Computed values

Within vdW-DF3-opt2, La3Te2I2 (R-3m) is found to have a net magnetic moment of 0.00 μB/atom.
Within r²SCAN, AcNi4In (Cmmm) is found to have a net magnetic moment of 0.00 μB/atom.
Within r²SCAN, NiIr2Zn (I-4m2) is found to have a net magnetic moment of 0.00 μB/atom.
Ti2CdC MAX phase was studied in r2SCAN+rVV10, where its net magnetic moment equals 0.00 μB/atom.
Sr3Pd2As2 (C2/m) was studied in r²SCAN, where its net magnetic moment equals 0.12 μB/atom.
Within PBE, BaAlSi (P4/nmm) is found to have a net magnetic moment of 0.00 μB/atom.
CuZn2AlS4 (Pnma) was studied in B3LYP, where its net magnetic moment equals 0.00 μB/atom.
Within r²SCAN, Sr4TiTe2O12 (P4/m) is found to have a net magnetic moment of 0.00 μB/atom.
Within r²SCAN, Cs2NbVO6 (P2_1) is found to have a net magnetic moment of 0.00 μB/atom.
CuAlS2 (Pmc2_1) was studied in r²SCAN, where its net magnetic moment equals 0.00 μB/atom.
Rh3Zn2Ge (Cmmm) was studied in r²SCAN, where its net magnetic moment equals 0.00 μB/atom.
Within r²SCAN, LiMgAuSn (F-43m) is found to have a net magnetic moment of 0.00 μB/atom.
Within r²SCAN, La2(CN2)NCl (Cmmm) is found to have a net magnetic moment of 0.00 μB/atom.
HgWO4 (C2/c) was studied in r²SCAN, where its net magnetic moment equals 0.00 μB/atom.
Within r²SCAN, Mn3Ni4Sb3 (I-4m2) is found to have a net magnetic moment of 1.25 μB/atom.
Within r²SCAN, NaLaO2 (I41/amd) is found to have a net magnetic moment of 0.00 μB/atom.
Ca5Pd2Tl (I4/mcm) was studied in r²SCAN, where its net magnetic moment equals 0.00 μB/atom.
AcBeSi (I4_1md) was studied in PBEsol, where its net magnetic moment equals 0.00 μB/atom.
Ir3Zn (Pm-3m) was studied in r²SCAN, where its net magnetic moment equals 0.00 μB/atom.
Within PBE, ScAg2Al (Fm-3m) is found to have a net magnetic moment of 0.00 μB/atom.
Within r²SCAN, Na3ErCl6 (C2/m) (remark: 4f moments left out) is found to have a net magnetic moment of 0.00 μB/atom.
Ce4H(NH2)3N4 (Cm) was studied in PBEsol, where its net magnetic moment equals 0.00 μB/atom.
TbCuSb2 (P4/nmm) was studied in r²SCAN (remark: 4f moments left out), where its net magnetic moment equals 0.00 μB/atom.
ScPo (P63/mmc) was studied in r2SCAN+rVV10, where its net magnetic moment equals 0.00 μB/atom.